Calculations on HfZrO4 in I41/a with optB88-vdW (remark: doubtful: it includes the strain energy of another functional's geometry) yield a formation energy from the elements of -3.79 eV per atom.
Calculations on antiperovskite RhFe₃N (-0.5% biaxial strain in the (001) plane) with DFT-r2SCAN yield a density of states within about 0.2 eV of the Fermi energy of 0.641 states/eV per atom, a DOS spin polarization near E_F of -76.29 % and a largest atomic spin magnetic moment of 2.926 μB.
With DFT-PBE, we obtain for ordered In₀.₂₅Al₀.₇₅As in P-43m (+0.75% uniaxial strain along [001]) (remark: doubtful) a static dielectric constant of 13.2.
Calculations on Al₆WTa in P4/mmm with PET-OMat-S (machine-learned potential) yield an elastic modulus C11 of 124.6 GPa, an elastic modulus C12 of 131.0 GPa, an elastic modulus C13 of 113.8 GPa, an elastic modulus C33 of 151.9 GPa and an elastic modulus C44 of 89.54 GPa.